DFT results

Formula; Symmetry; Case; Functional; Remark; Result
single Al adatom on monolayer h-BN under 3% of biaxial tension; -; -; transition-state theory on r2SCAN+rVV10; "this method missed its lab check on barriers; only a scale, as the barrier is under 3 kT"; "rate per path of hopping in the easiest direction (25 °C) 2.5e+11 s⁻¹; rate per path of hopping in the easiest direction (100 °C) 4.4e+11 s⁻¹; rate per path of hopping in the easiest direction (250 °C) 8.4e+11 s⁻¹; rate per path of hopping in the easiest direction (400 °C) 1.2e+12 s⁻¹"
F-doped rutile GeO2 (P42/mnm) with 3.12% of the O sites substituted (2.2×10²¹ cm⁻³); -; neutral dopants in a periodic supercell, undoped r2SCAN lattice parameters, without SOC; TASK on r2SCAN geometries; not checked against measurements; "Fermi level above the conduction band edge (undoped host with as many electrons in rigid bands) 1.492 eV; density of states at the Fermi level (undoped host with as many electrons in rigid bands) 3e+21 per eV per cm³"
amorphous HfO2 with 6.7 OH groups/nm²; -; "surface O atom (bonded to Hf, and to Si of the adsorbate; accepting an H bond from O; level with the adsorbate-free surface's top heavy atom) beside reacted SiH3Cl (split into SiH3 (on O) and Cl (on Hf)), adsorption density 0.84 nm⁻²"; r2SCAN+rVV10; "one small patch, and a learned potential made the glass; other products may be lower"; "bond length O-Hf 2.11 Å; bond length O-Si (to the adsorbate) 1.65 Å; hydrogen-bond length from H to its acceptor (accepted from O) 1.35 Å"
saturated GaN(10-10) with one Ga–NH2 bond per topmost Ga and one N–H bond per topmost N; -; gain peak (mostly the antisymmetric C-H stretch of CH3 bonded to Si) in the infrared difference spectrum (after less before, reacting groups only, field normal to the surface, 20 cm-1 line width) of the step N-H* + SiMe3(NMe2) → N-SiMe3* + HNMe2, in-plane cell area of 1.0 nm²; r2SCAN+rVV10; "not checked against measurements; the product may have lower forms"; infrared intensity gained (per cell, as that of one line of the same height) 10 km/mol
reaction SiH3CH3* → CH3* + SiH3* on Ni/Si-terminated NiSi(111) precovered with 1.9 (Cp) per nm²; -; in-plane cell area 1.54 nm²; rev-vdW-DF2; "this method missed its lab check on clean surfaces' barriers; only an estimate, as no saddle converged"; "reverse activation barrier from the separately adsorbed products 2.15 eV; energy of the transition state relative to the gas-phase reactant 0.60 eV"
reactant complex of the gas-phase reaction Hf(CH3O)3Cp + SiH(OSiH3)3 → Hf(Si(OSiH3)3)(CH3O)3 + CpH; -; "singlet; second reactant: a molecular model of a hydride; surface modeled: silica"; r2SCAN-D4//ωB97X-D3(BJ); not checked against measurements; enthalpy at 298 K relative to the separated reactants -48.4 kJ/mol
HfSiO4; I41/amd; N on O's site next to N on O's site, charge +1, spin 1/2, about C1 symmetry, nucleus: Si with 3 O at 1.60 to 1.61 Å and 1 N at 1.78 Å, 1.78 Å from the atom with the most spin; PBEsol on HSE06 geometries; "a lower, rearranged state exists; the isotropic part lacks core polarization"; "isotropic ²⁹Si hyperfine coupling a 17.3 MHz; axial ²⁹Si hyperfine coupling b (A∥ = a + 2b) -0.82 MHz"
pristine Mo(110) slab; -; band of the antisymmetric N-H stretch of NH2 bonded to Mo and N (one mode per cell) at the reacting site after the step N2H4 → NHNH2* + H* (N2H4 dissociates at a bond to H), in-plane cell area of 1.1 nm²; DFT-PBEsol; "such values missed their lab check in r2SCAN+rVV10; the product may have lower forms"; harmonic wavenumber 3354 cm-1